{"compound": "aminated (001)-oriented monoclinic HfO2 with surface densities of 3.8 nm⁻² for bridging NH2 and 3.8 nm⁻² for bridging OH", "system": "N atom (bonded to 2 H and N; accepting an H bond from N, donating an H bond to O) of intact adsorbed N2H4, coverage = 0.95/nm2", "method": "r²SCAN+rVV10", "remark": "the surface is metastable, as it has a lower form", "shortest bond length N-H [Å]": 1.01, "longest bond length N-H [Å]": 1.02, "bond length N-N [Å]": 1.43, "hydrogen-bond length from H to its acceptor (accepted from N) [Å]": 2.25, "hydrogen-bond length from H to its acceptor (donated to O) [Å]": 2.06, "height above the adsorbate-free surface's top heavy atom [Å]": 1.9}
{"compound": "NH/TiN(111) (1 ML, bulk-continuation N sites)", "system": "N atom (in NH3, which has no bond to the surface; bonded to 3 H; accepting an H bond from N, donating an H bond to N) of reacted NH2 (turned into NH3 (with H from the slab, with no bond to the surface)), coverage = 1.08/nm2", "method": "r²SCAN+rVV10", "remark": "an idealized termination; other products may be lower", "shortest bond length N-H [Å]": 1.01, "longest bond length N-H [Å]": 1.03, "hydrogen-bond length from H to its acceptor (accepted from N) [Å]": 2.33, "hydrogen-bond length from H to its acceptor (donated to N) [Å]": 2.08, "height above the adsorbate-free surface's top heavy atom [Å]": 2.7}
{"compound": "α-cristobalite SiO2(101) with 2.4 OSiMe3 and 2.4 OH per nm²", "system": "N atom (in a molecule with no bond to the surface; bonded to 3 H; accepting an H bond from O, donating an H bond to O) of intact adsorbed NH3, coverage 0.61 per nm²", "method": "r²SCAN+rVV10", "remark": "one of several forms of this termination", "shortest bond length N-H [Å]": 1.01, "longest bond length N-H [Å]": 1.02, "hydrogen-bond length from H to its acceptor (accepted from O) [Å]": 1.63, "hydrogen-bond length from H to its acceptor (donated to O) [Å]": 2.16, "height above the adsorbate-free surface's top heavy atom [Å]": -1.9}
{"compound": "GaN(10-10) with coadsorbed NH2 and H, one on each first-layer Ga and N atom, respectively", "system": "N atom (in H3N2; bonded to 2 H and N; accepting an H bond from N, donating an H bond to N) of the adsorbed product of the step NH2* + N2H4 → NHNH2* + NH3, coverage = 1.01/nm2", "method": "r²SCAN+rVV10", "remark": "the product may have lower forms", "shortest bond length N-H [Å]": 1.01, "longest bond length N-H [Å]": 1.03, "bond length N-N [Å]": 1.44, "hydrogen-bond length from H to its acceptor (accepted from N) [Å]": 1.91, "hydrogen-bond length from H to its acceptor (donated to N) [Å]": 2.10, "height above the adsorbate-free surface's top heavy atom [Å]": 0.5}